Co$_4$Si$_5$ (P2$_1$/m), gold atom occupying a cobalt lattice site (Au$_{Co}$) (site 1 of 4), substitution level 1/16 / r²SCAN+rVV10 / density of states within about 0.4 eV of the Fermi energy: 0.235 states/eV per atom
In5AlN5As (P1) / AM05 / density of states within about 0.4 eV of the Fermi energy: 0.071 states/eV per atom
TiMo$_3$S$_5$Se$_3$ (Cm) / GFN1-xTB (tight binding) (remark: doubtful: it relaxed to a cell whose proportions differ from the given one's by over 8%) / density of states within about 0.4 eV of the Fermi energy: 0.455 states/eV per atom
NiAs-type PtSn, manganese atom occupying a platinum lattice site (Mn$_{Pt}$), 12.5% Mn doping / DFT-PBEsol / density of states within about 0.4 eV of the Fermi energy: 0.433 states/eV per atom / spin polarisation of the electronic states near the Fermi level: -9.43 % / net spin magnetic moment per cell: 2.767 μB / max. atomic spin moment m$_s$: 2.950 μB
Heusler Co$_2$MnGa (Fm$\bar{3}$m), zinc atom occupying a manganese lattice site (Zn$_{Mn}$), substitution level 1/8 / DFT-PBEsol / density of states within about 0.4 eV of the Fermi energy: 0.781 states/eV per atom / spin polarisation of the electronic states near the Fermi level: 46.03 % / max. atomic spin moment m$_s$: 2.616 μB
NbRu$_5$NiAl$_5$ (I$\bar{4}$m2) / optB86b-vdW / density of states within about 0.4 eV of the Fermi energy: 0.471 states/eV per atom
niobium digermanide (NbGe$_2$) (P3$_2$12), molybdenum atom occupying a niobium lattice site (Mo$_{Nb}$), substitution level 1/9 / DFT-HSE06 / density of states within about 0.4 eV of the Fermi energy: 0.275 states/eV per atom
Ta$_3$In (P4/mmm) / DFT-r2SCAN / density of states within about 0.4 eV of the Fermi energy: 0.538 states/eV per atom
Ni$_6$In$_2$SnSb (P$\bar{6}$m2), cobalt atom occupying a nickel lattice site (Co$_{Ni}$) (next to 2 In, 6 Ni and 3 Sb), substitution level 1/24 / vdW-DF-cx / density of states within about 0.4 eV of the Fermi energy: 0.644 states/eV per atom
La2PTe (R-3m), Se substituting for Te, 1 in 7 / DFT-r2SCAN / density of states within about 0.4 eV of the Fermi energy: 0.414 states/eV per atom
Nb$_4$VW$_3$ (Cmmm) / HISS / density of states within about 0.4 eV of the Fermi energy: 0.764 states/eV per atom / enthalpy of mixing ΔH$_{mix}$ from the Cmmm end members V$_5$W$_3$ and Nb$_5$W$_3$: 39.22 meV per atom
Ta$_3$Pd (Pm$\bar{3}$n) / MS-PBEl / density of states within about 0.4 eV of the Fermi energy: 0.990 states/eV per atom